DFT-PBE gives Nb2FeNaO6 [No. 123] (P = 10 GPa) a near-Fermi-level density of states (DOS, window half-width ≈ 0.2 eV) of 0.558 states/eV per atom, a spin polarization near E_F of -74.02 % and a maximum spin magnetic moment on a single atom of 3.243 μB.
DFT (LDA) predicts that ZnCu3S4 [No. 156] has an average volume per atom of 16.9 Å³/atom.
DFT-PBE predicts that Zn4CuNi [No. 191] has a near-Fermi-level density of states (DOS, window half-width ≈ 0.2 eV) of 0.286 states/eV per atom.
DFT-PBEsol gives SnHf5N6 [No. 12] an average volume per atom of 12.0 Å³/atom.